Computed values

monoclinic HfO2 (space group P21/c), substitutional magnesium on the hafnium site next to substitutional niobium on the hafnium site, charge 0, spin 1/2, about C1 symmetry, nucleus: O with 1 Mg at 2.17 Å and 2 Hf at 2.17 to 2.23 Å, with the most spin
functional: PBEsol on HSE06 geometries
remark: this charge is never the stable one
isotropic hyperfine interaction with the oxygen-17 nucleus: -21.3 MHz
axial component of the ¹⁷O hyperfine tensor, (A∥ − A_iso)/2: -87.4 MHz
¹⁷O quadrupole coupling constant: -9.58 MHz
integrated spin magnetization in the atom's Voronoi volume: 0.600 electrons

monoclinic ZrO2 (space group P21/c), Ga on Zr's site, charge +2, spin 3/2, about C1 symmetry, nucleus: O with 3 Zr at 2.06 to 2.14 Å, 4.72 Å from the atom with the most spin
functional: r2SCAN on HSE06 geometries
remark: a lower, rearranged state exists; in a test radical the isotropic part was over 25% off the all-electron value
isotropic hyperfine interaction with the oxygen-17 nucleus: -4.20 MHz
axial component of the ¹⁷O hyperfine tensor, (A∥ − A_iso)/2: -4.44 MHz

α-Al2O3, substitutional silicon on the aluminum site next to substitutional zinc on the aluminum site, charge -1, spin 1/2, about C1 symmetry, nucleus: O with 3 Al at 1.80 to 1.92 Å, 2.32 Å from the atom with the most spin
functional: r2SCAN on HSE06 geometries
remark: this charge is never the stable one; in a test radical the isotropic part was over 25% off the all-electron value
isotropic hyperfine interaction with the oxygen-17 nucleus: -101 MHz
axial component of the ¹⁷O hyperfine tensor, (A∥ − A_iso)/2: -11.1 MHz

HfZrO4 (space group Pc), Al on Hf's site next to F on O's site, polar orthorhombic phase, Hf and Zr in alternate (001) planes, charge +1, spin 1/2, on the O site with 2 Hf and 1 Zr at a mean 2.11 Å, about C1 symmetry, nucleus: O with 1 Al at 1.88 Å and 2 Zr at 2.05 to 2.22 Å, 2.65 Å from the atom with the most spin
functional: HSE06
remark: a lower, rearranged state exists
isotropic hyperfine interaction with the oxygen-17 nucleus: -7.56 MHz
axial component of the ¹⁷O hyperfine tensor, (A∥ − A_iso)/2: -6.35 MHz
integrated spin magnetization in the atom's Voronoi volume: 0.035 electrons
s-projected spin magnetization within the atom's PAW sphere: 0.001 electrons
p contribution to the site's PAW-sphere spin magnetisation: 0.031 electrons

C-type Y2O3, substitutional hafnium on the yttrium site next to hydrogen in an interstitial position, charge +1, spin 1/2, on the Y site with 6 O at a mean 2.28 Å, about C1 symmetry, nucleus: O with 4 Y at 2.26 to 2.33 Å and 1 H at 2.42 Å, 2.42 Å from the atom with the most spin
functional: r2SCAN on HSE06 geometries
remark: this charge is never the stable one; in a test radical the isotropic part was over 25% off the all-electron value
isotropic hyperfine interaction with the oxygen-17 nucleus: -24.3 MHz
axial component of the ¹⁷O hyperfine tensor, (A∥ − A_iso)/2: -14.7 MHz

zircon-type HfSiO4, substitutional phosphorus on the silicon site next to substitutional yttrium on the hafnium site, charge +1, spin 1/2, about Cs symmetry, nucleus: O with 1 Si at 1.63 Å and 2 Hf at 2.13 to 2.26 Å, 2.7 Å from the atom with the most spin, mean of 2 alike
functional: r2SCAN on HSE06 geometries
remark: in a test radical the isotropic part was over 25% off the all-electron value
isotropic hyperfine interaction with the oxygen-17 nucleus: -6.76 MHz
axial component of the ¹⁷O hyperfine tensor, (A∥ − A_iso)/2: -8.73 MHz

low quartz (SiO2), substitutional carbon on the silicon site next to substitutional sulfur on the oxygen site, charge -1, spin 1/2, about C1 symmetry, nucleus: O with 1 C at 1.36 Å and 1 Si at 1.63 Å, 1.36 Å from the atom with the most spin
functional: HSE06
remark: a lower, rearranged state exists
isotropic hyperfine interaction with the oxygen-17 nucleus: -11.7 MHz
axial component of the ¹⁷O hyperfine tensor, (A∥ − A_iso)/2: -17.6 MHz
¹⁷O quadrupole coupling constant: -9.16 MHz
EFG asymmetry (Vxx − Vyy)/Vzz: 0.40
integrated spin magnetization in the atom's Voronoi volume: 0.091 electrons
s-projected spin magnetization within the atom's PAW sphere: 0.002 electrons

Si2N2O (space group Cmc21), substitutional vanadium on the silicon site, charge 0, spin 1/2, about C1 symmetry, nucleus: O with 1 Si at 1.62 Å and 1 V at 1.75 Å, 1.75 Å from the atom with the most spin
functional: r2SCAN on HSE06 geometries
remark: in a test radical the isotropic part was over 25% off the all-electron value
isotropic hyperfine interaction with the oxygen-17 nucleus: 4.78 MHz
axial component of the ¹⁷O hyperfine tensor, (A∥ − A_iso)/2: -3.40 MHz